Calculated properties

| formula | symmetry | case | theory | computed smallest direct gap [eV] |
|---|---|---|---|---|
| Cs$_2$BeO$_2$(010) surface | C2/m | 11.7 Å film | HSEsol | 3.021 |